crystal  symmetry  method  shear elastic modulus [GPa]  elastic modulus [GPa]  Poisson ratio  mass per unit volume [g cm⁻³]  bulk modulus under hydrostatic loading [GPa]  universal elastic anisotropy (A_U)
Sc4CoNi2Pd  R-3m  r2SCAN  52.2  135  0.30  5.91  111  0.00
Mg2WMoO6  P1  r2SCAN+U  84.9  221  0.30  6.39  183  0.15
MgGeB2O6  C2/c  r2SCAN  118  295  0.25  4.09  192  0.39
Zr2MoCo  P4/mmm  r2SCAN  52.0  139  0.33  7.97  140  0.26
MoRh2Cu  Pmmn  r2SCAN  92.6  248  0.34  11.2  260  0.38
Sr2CdTeO6  P21/c  r2SCAN  52.8  139  0.32  6.16  128  0.15
BaC8  Fddd  r2SCAN  90.5  224  0.24  3.50  99.4  24
Cu3Si  Pmm2  r2SCAN  59.0  158  0.34  7.76  158  0.37
Rh5IrS8  F-43m  r2SCAN  26.2  74.4  0.42  6.80  152  0.34
NH4Li(H2PO4)2  P21/c  r2SCAN+rVV10  16.2  42.2  0.30  2.06  35.5  1.7
Ti2VAg  P4/mmm  r2SCAN  35.3  95.9  0.36  6.46  114  1.8
La5BiTe4  I4/mmm  r2SCAN+rVV10  27.1  70.6  0.30  6.86  59.2  4.3
ordered Rb0.5K0.5Te  P-62m  r2SCAN+rVV10  6.9  18.0  0.30  3.55  14.9  0.25
AgSb2F11  I4/mcm  r2SCAN  7.2  19.9  0.39  4.25  29.1  16
ordered Hf0.5Zr4.5Al  P4/mmm  r2SCAN  48.7  125  0.28  6.70  96.8  0.93
Sc2InP  R-3m  r2SCAN  41.2  104  0.26  4.46  73.0  1.1
TiMn2Ga4  I4/mmm  r2SCAN  64.7  157  0.22  7.05  90.6  0.49
CaCuSi  Imm2  r2SCAN  49.8  122  0.23  4.00  73.2  0.37
Ba2YTaS6  Fm-3m  r2SCAN+rVV10  36.3  93.8  0.29  4.79  74.9  0.92
NaDyNiWO6  P21  r2SCAN+U  72.4  187  0.29  7.70  152  0.05
Ga3AlN4  P-43m  r2SCAN  117  293  0.26  5.45  200  1.1
PdPtZnAl  F-43m  r2SCAN  31.0  88.0  0.42  11.6  184  30
CaSc2Zn6  P6/mmm  r2SCAN  45.0  111  0.24  5.31  67.8  0.52
LaMnSiN  P4/nmm  r2SCAN  71.4  175  0.23  6.05  104  0.52